With DFT-HSE06, we obtain for arsenic dioxide in I41/amd, tetragonal a calculated electronic band gap of 0.00 eV.
Calculations on rhombohedral Lu6MoO12 with DFT-HSE06 yield a calculated electronic band gap of 3.62 eV.
Calculations on Br2 Cl2 Na1 Tl1 in Cm, monoclinic with rev-vdW-DF2 yield a me* of 0.41 mₑ.
With r²SCAN+D3(BJ), we obtain for silane in I-43m, cubic a median of the energy distribution of optical transitions of 8.832 eV.
Calculations on Ga1 In7 S3 Se5 in P3m1, trigonal with HSE06+D3 yield a calculated electronic band gap of 1.21 eV.
Calculations on GeBi2Se2Te2 in R-3m (at 4 GPa) with r²SCAN+rVV10 yield a calculated electronic band gap of 0.00 eV.
Calculations on Fe1 Ir1 La1 Si2 in C2, monoclinic with DFT-PBEsol yield an E_f of -0.88 eV/atom.
With DFT-r2SCAN, we obtain for TaCrAl6 in P4/mmm a density of electronic states g(E) within roughly 0.2 eV on either side of the Fermi level of 0.230 states/eV per atom, a degree of spin polarisation around EF of -13.96 % and a maximum atom-resolved spin moment of 2.542 μ_B.
Calculations on GaAlPAs in Pmm2 (+0.75% biaxial strain in the (100) plane) with DFT-PBEsol yield an E_strained − E_unstrained of 1.084 meV per atom and a ⟨σ∥⟩ (tension positive) of 1.227 GPa.
With PET-OMat-S (machine-learned potential), we obtain for Cr1 Os1 Ru4 Ta6 in Immm, orthorhombic a VRH shear modulus G of 47.03 GPa, a Hill-averaged Young's modulus of 132.5 GPa, a Hill-averaged Poisson ratio of 0.409, a longitudinal sound velocity vl (polycrystalline) of 4.487 km/s, a transverse wave speed cT in a polycrystalline solid of 1.761 km/s and a Debye temperature (elastic) of 236.8 K.
With DFT-PBEsol, we obtain for Ag1 Br2 Cs1 in P4/nmm, tetragonal an elastic stiffness coefficient c13 of 8.82 GPa, an elastic stiffness coefficient c33 of 33.45 GPa, an elastic stiffness coefficient c44 of 3.56 GPa and a Hill-averaged Poisson ratio of 0.397.
With HSE06+D3, we obtain for C2ClNO in P-1 (at 1 GPa) a calculated electronic band gap of 4.95 eV.